Computed values

| Formula | Case | Theory | Remark | Result |
|---|---|---|---|---|
| amorphous-phase InGaZnO₄ | Ga atom (neighbours O at 1.86, 1.90 and 1.90 Å; H at 1.54 Å; nearest metal Ga at 3.16 Å; 1.54 Å from the defect) at an O vacancy with one H 2.3 Å away (charge -1; as H on metal; the missing O was bonded to 1 In and 2 Ga; the metals nearest to the vacant site are Ga at 1.5 Å, Zn at 1.6 Å, Zn at 2.3 Å, Ga at 2.5 Å and Ga at 3.0 Å) | HSE06 ΔSCF on r2SCAN geometries | not checked against measurements; a learned potential made the glass; metals trap two of the electrons, and in HSE06 such forms are almost never as stable as charge +1; without the cell's charged background, about 0.2 eV higher per unit of positive charge | ΔE_B(Ga 2p) with respect to the pristine-film Ga average 0.14 eV |
| polar o-ZrO₂ co-doped on the cation sublattice with Sc (12.5%) and W (6.25%) | stress-free, one Zr₂₆Sc₄W₂O₆₄ SQS, homogeneous ferroelectric reversal, oxygen shifting across the cation planes via the Pbcm phase | r²SCAN | the same calculation in r2SCAN+rVV10 missed its lab check; real films switch at far lower fields | ideal coercive field from the steepest point of the switching energy profile, forward 15.8 MV/cm; intrinsic E_c from the steepest slope of the path (backward) 16.0 MV/cm |